[transition-state theory with Eckart tunneling on PW6B95-D3(BJ)//ωB97X-D3(BJ)] MoO2I2 + H2O2 → MoO2(OOH)I + HI (gas-phase protonolysis) (remark: the same calculation in ωB97M-V missed its lab check on rates): log₁₀ of the rate coefficient in cm³ molecule⁻¹ s⁻¹ at 100 °C in the high-pressure limit = -21.6, log₁₀ of the rate coefficient in cm³ molecule⁻¹ s⁻¹ at 200 °C in the high-pressure limit = -20.2, log₁₀ of the rate coefficient in cm³ molecule⁻¹ s⁻¹ at 300 °C in the high-pressure limit = -19.2, log₁₀ of the rate coefficient in cm³ molecule⁻¹ s⁻¹ at 400 °C in the high-pressure limit = -18.5